With MACE-MPA-0 (machine-learned potential), we obtain for MgScNO (Pmma) a formation enthalpy of -2.25 eV per atom.